Computed values

triclinic ordered BiClI₁.₅Br₀.₅ (P1) by HLE16 (remark: doubtful) → harmonic average of the effective mass of holes over crystal directions 1.635 m_0
BaTa2P2 (I4/mmm), on the lattice of BaV2P2 by DFT (r2SCAN) → mean nearest-neighbour distance 2.661 Å, mean distance d_avg of the 8 nearest atoms from the Ta site 2.609 Å
ZnAl2HfO6 (R3) by DFT (r2SCAN) → enthalpy of formation -3.03 eV/atom
tetragonal Ag₂Zr (I4/mmm), using the YAg₂ cell parameters by hybrid DFT (HSE06) (remark: without LO-TO splitting) → highest-frequency Γ mode without LO–TO splitting 143 cm^-1
orthorhombic GaCuRhCa₂ (Imm2) by PET-OMat-S (machine-learned potential) → B_0 60 GPa
cubic LuKFr₂I₆ (Fm-3m) by DFT (r2SCAN) (remark: without LO-TO splitting) → highest-frequency Γ mode without LO–TO splitting 144 cm^-1
orthorhombic Al₂Ru (Fddd) by PET-OMAD-S (machine-learned potential) → B_0 165 GPa
W2TiSiC4 (P3m1), +2% biaxial strain in the (0001) plane by DFT (r2SCAN) → electronic density of states near the Fermi level (within about 0.2 eV) 0.478 states/eV per atom, strain energy E_s 9.660 meV/atom, mean in-plane stress σ_∥ (positive = tensile) 6.157 GPa
orthorhombic Sc₃As₂S (Immm), -1% isotropic strain within the (100) plane by PET-MAD-S 1.6 (machine-learned potential) → average volume per atom 19.3 A^3/atom
monoclinic NiCuGe₃O₈ (Cm), -2.25% isotropic strain within the (100) plane by DFT (r2SCAN) (remark: doubtful: two programs disagree under PBEsol) → net magnetization 0.23 μB per atom
tetragonal AlCuBe₂Te₄ (I-42m), at 1.5 GPa by DFT-LDA → computed smallest valence-to-conduction band gap at the same k-point 1.519 eV
Cs2SrSn2S4 (C2/m) by PET-MAD-S 1.6 (machine-learned potential) → B_0 20 GPa
NbRu2Al (Fm-3m), +1% biaxial strain in the (001) plane by hybrid DFT (HSE06) (remark: doubtful) → computed smallest valence-to-conduction band gap at the same k-point 0.545 eV
cubic InZnAg (F-43m) by PET-OMAD-S (machine-learned potential) → average volume per atom 20.7 A^3/atom
tetragonal AuNiTi₂ (P4mm) by SCAN (remark: doubtful: it includes the strain energy of another functional's geometry) → enthalpy of formation -0.47 eV/atom
orthorhombic AlCu₂Ag (Pmm2) by PET-OMat-S (machine-learned potential) → min. optical phonon freq. at Γ (imag. as negative) 110.0 cm^-1
rhombohedral Al₃CoTi₂ (R-3m) by SevenNet-0 (machine-learned potential) → B_0 131 GPa
Si5Ge3 (P1) by MACE-MPA-0 (machine-learned potential) (remark: without LO-TO splitting) → highest-frequency Γ mode without LO–TO splitting 349 cm^-1
orthorhombic InRh₂Y₂ (Immm) by optB86b-vdW (remark: doubtful: it includes the strain energy of another functional's geometry) → enthalpy of formation -0.78 eV/atom
rhombohedral SnSc₂As (R-3m) by LAK (remark: doubtful: it includes the strain energy of another functional's geometry) → enthalpy of formation -0.89 eV/atom
tetragonal SnNi₆Ta (P4/mmm) by DFT (r2SCAN) → unit cell dimension a 3.665 Å, cell parameter along the c axis 7.313 Å, theoretical density 11.02 g/cm3, mean nearest-neighbour distance 2.555 Å
monoclinic AlAuS₂ (C2/c), +1.5% isotropic strain within the (001) plane by DFT (r2SCAN) → strain energy E_s 3.477 meV/atom, mean in-plane stress σ_∥ (positive = tensile) 1.966 GPa
orthorhombic TiZnCu₂S₂Se₂ (Fmm2) by PET-OMat-S (machine-learned potential) → min. optical phonon freq. at Γ (imag. as negative) 61.28 cm^-1
Föppl-structure LiO, +1% isotropic strain within the (11-20) plane by DFT (PBEsol) → static relative permittivity 9.8